DFT results

Sr2TeBr2 (space group R-3m), sheet, 1 layer; r2SCAN+D3(BJ); cleavage energy: 0.17 J/m²
monoclinic ordered Ge$_{0.5}$Si$_{0.5}$O$_{2}$(001) (space group P2$_{1}$/c, No. 14), film thickness 7.0 Å; r²SCAN; computed smallest direct gap: 3.630 eV
CoPdSi (space group P4/nmm), (100) surface, 7.0 Å film; r2SCAN+rVV10; density of states within about 0.2 eV of the Fermi level: 0.754 states/eV per atom
Ni3Sn (space group P63/mmc), (10-10) surface, 4.5 Å film; vdW-DF3-opt2 (remark: doubtful: it includes the strain energy of another functional's geometry); surface energy: 1.54 J/m²
Ni2VPO7 (space group Cm), neutral O vacancy (site 1 of 5), 33-atom cell; r²SCAN (remark: doubtful); mean outward shift of the defect site's first shell of neighbours: 0.019 Å; largest shift of a host atom: 0.765 Å
Fe2PtPdNi2 (space group P4/mmm), (110) surface, 5.6 Å film; r²SCAN; mean distance to the nearest neighbour: 2.472 Å; distance between the film's outermost nuclei: 3.922 Å; shortest distance between two atoms: 2.375 Å
TiNbCu (space group P4/nmm); BEEF-vdW; density of states within about 0.4 eV of the Fermi level: 0.911 states/eV per atom
hexagonal-diamond Ge, hydrogen at a substitutional site (HGe), 1 in every 48 substituted; r²SCAN; substitution energy: 2.28 eV